Compound  Symmetry  Case  Functional  Work function [eV]
Pd3Zn  Pm-3m  (111) surface  r²SCAN  4.94
(001)-oriented GdMo₅O₈ surface  P2₁/c, #14  -  r²SCAN  4.63
Hf12TiN7  R-3  (4-1-32) surface  r²SCAN  3.45
(0001)-oriented δ-Al₃Ni₂ surface  -  spin polarization neglected  r²SCAN  4.39
(100)-oriented HfSi₄TiZr₄ surface  P4/m, #83  -  r²SCAN  3.64
ZrSn2  P6222  (0001) surface  r²SCAN  3.92
NdZrIr  P4/nmm  (103) surface  r²SCAN  3.02
(210)-oriented NbSiW surface  Pnma, #62  -  r²SCAN  4.65